First-principles data

When Ga-As bond breaking by HCl(aq) in GaAs modeled as a Ga(OH)2(H2O)-AsH2 cluster (via initial addition of the incoming ligand to the metal, 1 M etchant as a preformed complex, 3 added explicit waters) is calculated with r2SCAN-D4/SMD//B3LYP-D4 (remark: this method missed its lab check; the change with temperature is unreliable; the metal has fewer neighbors than in many solids, so may react far more easily than its film; the metal may hold too few waters; ωB97M-V's barriers on metals are below measured ones), the common logarithm of the transition-state theory (TST) rate per bond per second with 1 molar pre-associated etchant at 80 °C is 2.6. When F⁻-mediated splitting of MoO2(OH)-OMoO2OH (MoO3 model cluster) at its Mo–O bond under aqueous conditions (no explicit water beyond the model, etchant concentration 1 mol·L⁻¹, initial binding of the new group at the metal) is calculated with ωB97M-V/C-PCM//B3LYP-D4 (remark: this method missed its lab check; the change with temperature is unreliable; the vibrations don't confirm a saddle; the metal has fewer neighbors than in many solids, so may react far more easily than its film; the metal may hold too few waters; with so few waters the barrier may be far off; ωB97M-V's barriers on metals are below measured ones; forms with a further bridge, which can be much lower, were left out), the log10 of the per-bond transition state theory rate in s⁻¹ at 80 °C in 1 M etchant is 9.2. When the rupture of the Si–O bond of Si(NH2)(OH)2-OSiH3 (a model cluster for silicon oxynitride) by a water molecule with the aid of H3PO4 in aqueous solution (plus 3 explicit H2O, etchant conc. 1 M, proceeding associatively) is calculated with r2SCAN-D4/SMD//B3LYP-D4 (remark: this method missed its lab check; the change with temperature is unreliable; probably overstates the barrier, as another protonated group would leave first; rough, as its top isn't a saddle), the log10 of the per-bond transition state theory rate in s⁻¹ at 80 °C in 1 M etchant is 5.4 and the log10 of the per-bond transition state theory rate in s⁻¹ at 160 °C in 1 M etchant is 6.7. We ran ωB97M-V/C-PCM//B3LYP-D4 on the aqueous oxidation of the Si-H bond of Si(CH3)3-H (a cluster model of hydrogen-rich SiC or SiCO) by peracetic acid (oxidation by a one-step mechanism, 1 mol dm⁻³ etchant, 3 explicit water molecules added) (remark: this method missed its lab check; the change with temperature is unreliable; B3LYP-D4 and ωB97M-V disagree, so the saddle may be misplaced; probably too high, as this functional overestimates saddles with a long O-O bond) and found that its log10 of the per-bond transition state theory rate in s⁻¹ at 80 °C in 1 M etchant is -8.4. When the aqueous cleavage of the Hf-O bond of Hf(OH)3-OHf(OH)3 (a cluster model of HfO2) by HF2⁻ (no further explicit waters, etchant at 1 mol/L, a path on which the metal first binds the new group) is calculated with r2SCAN-D4/SMD//B3LYP-D4 (remark: this method missed its lab check; a lower path may exist; the metal has fewer neighbors than in many solids, so may react far more easily than its film; the metal may hold too few waters; with so few waters the barrier may be far off; ωB97M-V's barriers on metals are below measured ones; forms with a further bridge, which can be much lower, were left out), the log10 of the per-bond transition state theory rate in s⁻¹ at 25 °C in 1 M etchant is 3.0. We ran ωB97M-V/C-PCM//B3LYP-D4 on the aqueous cleavage of the Si-O bond of SiF-O at a corner of the cube Si8O12, whose other corners bear H (a cluster model of SiO2) by water (3 further explicit waters, in pure water, associative path) (remark: this method missed its lab check; the change with temperature is unreliable) and found that its log10 of the Eyring rate constant per bond (s⁻¹) in pure water at 80 °C is 1.2 and its log10 of the Eyring rate constant per bond (s⁻¹) in pure water at 160 °C is 2.0. When the cleavage of the Si–Si bond in the Si cluster model Si(SiH3)F2-SiH3 by aqueous HF2⁻ (plus 2 explicit H2O, etchant conc. 1 M, proceeding associatively) is calculated with LC-ωPBE-D3(BJ)/SMD//B3LYP-D4 (remark: this method missed its lab check; the change with temperature is unreliable), the log10 of the per-bond transition state theory rate in s⁻¹ at 80 °C in 1 M etchant is 0.0. We ran r2SCAN-D4/SMD//B3LYP-D4 on the aqueous cleavage of the Si-Si bond of SiH(OSiH3)(SiH3)-SiH3 (a cluster model of silicon's native oxide) by F⁻ with NH4⁺ (microsolvated by 3 additional H2O, c(preassociated etchant) = 1 mol/L, associative path) (remark: this method missed its lab check; the change with temperature is unreliable) and found that its common logarithm of the transition-state theory (TST) rate per bond per second with 1 molar pre-associated etchant at 80 °C is -0.5. When Si-H scission in SiH2(CH3)-H, a cluster model of hydrogen-rich SiC or SiCO, by HF2⁻ in water (plus 3 explicit H2O, etchant conc. 1 M, proceeding associatively) is calculated with PBE0-D3(BJ)/SMD//B3LYP-D4 (remark: this method missed its lab check; the change with temperature is unreliable), the log10 of the per-bond transition state theory rate in s⁻¹ at 80 °C in 1 M etchant is -0.7. We ran r2SCAN-D4/SMD//B3LYP-D4 on H2PO4⁻-assisted hydrolysis of the Si–N bond in Si(NH2)3-N(SiH3)2 (a silicon nitride cluster model) in aqueous solution (plus 3 explicit H2O, etchant conc. 1 M, proceeding associatively) (remark: this method missed its lab check; the change with temperature is unreliable; another of the molecules may react from a side branch more easily; a lower path may exist; ωB97M-V's Si-N barriers are far below those from measured etch rates) and found that its log10 of the per-bond transition state theory rate in s⁻¹ at 80 °C in 1 M etchant is 4.7 and its log10 of the per-bond transition state theory rate in s⁻¹ at 160 °C in 1 M etchant is 4.4. We ran PBE0-D3(BJ)/SMD//B3LYP-D4 on the reaction SiH3-H + HF2⁻ in water with NH4⁺, breaking the Si-H bond (microsolvated by 3 additional H2O, c(preassociated etchant) = 1 mol/L, associative path) (remark: this method missed its lab check; the change with temperature is unreliable) and found that its common logarithm of the transition-state theory (TST) rate per bond per second with 1 molar pre-associated etchant at 80 °C is 1.7. We ran ωB97M-V/C-PCM//B3LYP-D4 on Si–Sb bond breaking in the Sb-doped Si model cluster Si(OH)3–SbH2 by OH⁻ in water (plus 3 explicit H2O, etchant conc. 1 M, proceeding associatively) (remark: this method missed its lab check; the change with temperature is unreliable) and found that its log10 of the per-bond transition state theory rate in s⁻¹ at 80 °C in 1 M etchant is 4.7. When the oxidation of the Si-H bond of Si(OH)-H on an edge of an H-saturated ten-atom Si cage, a cluster model of the (100) silicon face, by H2O2 in aqueous HCl (3 more explicit waters, c(etchant) = 1 mol/L, etchant preassembled, oxidation in multiple steps) is calculated with LC-ωPBE-D3(BJ)/SMD//B3LYP-D4 (remark: this method missed its lab check; the change with temperature is unreliable), the common logarithm of the transition-state theory (TST) rate per bond per second with 1 molar pre-associated etchant at 80 °C is -7.0. When the oxidation of the Si–H bond in the silicon cluster model SiH(SiH3)(OH)–H by HO2⁻ in aqueous solution (1 M etchant, +3 explicit H2O, multi-step oxidation) is calculated with ωB97M-V/C-PCM//B3LYP-D4 (remark: this method missed its lab check; the change with temperature is unreliable; probably too high, as this functional overestimates saddles with a long O-O bond), the log10 of the per-bond transition state theory rate in s⁻¹ at 80 °C in 1 M etchant is 3.9. When the NH2O⁻-mediated aqueous scission of the edge Si-H bond of SiH-H in a 10-atom silicon cage capped with H in (100)-face fashion (plus 3 explicit H2O, etchant conc. 1 M, proceeding associatively) is calculated with r2SCAN-D4/SMD//B3LYP-D4 (remark: this method missed its lab check; the change with temperature is unreliable), the log10 of the per-bond transition state theory rate in s⁻¹ at 80 °C in 1 M etchant is 2.5. When germanium Ge-Ge bond oxidation (aqueous, oxidizer H2O2, cluster model Ge(OH)2F-GeH3) (1 M etchant, +3 explicit H2O, multi-step oxidation) is calculated with LC-ωPBE-D3(BJ)/SMD//B3LYP-D4 (remark: this method missed its lab check; the change with temperature is unreliable; ωB97M-V's barriers for Ge and SiGe are far above those from measured etch rates), the log10 of the per-bond transition state theory rate in s⁻¹ at 80 °C in 1 M etchant is -9.5. We ran ωB97M-V/C-PCM//B3LYP-D4 on OH⁻-induced Si–Si bond breaking in water at a SiH-Si vertex of the H-passivated Si10 cage mimicking Si(111) (plus 3 explicit H2O, etchant conc. 1 M, proceeding associatively) (remark: this method missed its lab check; the change with temperature is unreliable) and found that its log10 of the per-bond transition state theory rate in s⁻¹ at 80 °C in 1 M etchant is 3.2. When aqueous silicon–silicon bond oxidation in the Si(OH)3–SiH(SiH3)2 cluster model of Si with peracetic acid as the oxidizer (1 M etchant, +3 explicit H2O, multi-step oxidation) is calculated with PBE0-D3(BJ)/SMD//B3LYP-D4 (remark: this method missed its lab check; the change with temperature is unreliable), the log10 of the per-bond transition state theory rate in s⁻¹ at 80 °C in 1 M etchant is 1.2. We ran PBE0-D3(BJ)/SMD//B3LYP-D4 on the wet-etch step in which HF and H3O⁺ in water jointly break the Si-Ge bond of the SiGe cluster model SiH(OH)2-GeH3 (microsolvated by 3 additional H2O, c(preassociated etchant) = 1 mol/L, associative path) (remark: this method missed its lab check; the change with temperature is unreliable; ωB97M-V's barriers for Ge and SiGe are far above those from measured etch rates) and found that its common logarithm of the transition-state theory (TST) rate per bond per second with 1 molar pre-associated etchant at 80 °C is -0.4. We ran r2SCAN-D4/SMD//B3LYP-D4 on the aqueous cleavage of the Si-O bond of Si(OH)2-O in the ring Si(OH)2O(SiH2O)3 (a cluster model of SiO2) by HF2⁻ with NH4⁺ (microsolvated by 3 additional H2O, c(preassociated etchant) = 1 mol/L, associative path) (remark: this method missed its lab check; the change with temperature is unreliable) and found that its common logarithm of the transition-state theory (TST) rate per bond per second with 1 molar pre-associated etchant at 80 °C is 5.2. When Si–N bond cleavage by F⁻ in the silicon nitride cluster model SiF3-NHSiH3 in aqueous solution (plus 6 explicit H2O, etchant conc. 1 M, proceeding associatively) is calculated with ωB97M-V/C-PCM//B3LYP-D4 (remark: this method missed its lab check; the change with temperature is unreliable; another path, with a much lower barrier, may be taken instead; ωB97M-V's Si-N barriers are far below those from measured etch rates), the log10 of the per-bond transition state theory rate in s⁻¹ at 80 °C in 1 M etchant is 7.3. When Zr–N bond scission in Zr(OH)3-NHZr(OH)3 (oxidized Zr nitride surface cluster) by aqueous H2O2 with retention of the O–O bond (3 added explicit waters, c(etchant) = 1 mol/L, via initial addition of the new group to the metal) is calculated with PBE0-D3(BJ)/SMD//B3LYP-D4 (remark: this method missed its lab check; the change with temperature is unreliable; the metal has fewer neighbors than in many solids, so may react far more easily than its film; the metal may hold too few waters; ωB97M-V's barriers on metals are below measured ones; forms with a further bridge, which can be much lower, were left out), the log10 of the per-bond transition state theory rate in s⁻¹ at 80 °C in 1 M etchant is 4.9. We ran PBE0-D3(BJ)/SMD//B3LYP-D4 on the OH⁻-induced splitting of the Si–N bond of the water-solvated silicon nitride cluster Si(OH)3-NH2 (plus 2 explicit H2O, etchant conc. 1 M, proceeding associatively) (remark: this method missed its lab check; the change with temperature is unreliable; ωB97M-V's Si-N barriers are far below those from measured etch rates) and found that its log10 of the per-bond transition state theory rate in s⁻¹ at 80 °C in 1 M etchant is 5.1. When the reaction in which H2O2 in water oxidizes the cadmium–selenium bond of the CdSe model cluster Cd(OH)(H2O)2-SeH (1 M etchant, +3 explicit H2O, multi-step oxidation) is calculated with PBE0-D3(BJ)/SMD//B3LYP-D4 (remark: this method missed its lab check; the change with temperature is unreliable; the metal has fewer neighbors than in many solids, so may react far more easily than its film; the metal may hold too few waters; ωB97M-V's barriers on metals are below measured ones), the log10 of the per-bond transition state theory rate in s⁻¹ at 80 °C in 1 M etchant is -2.7.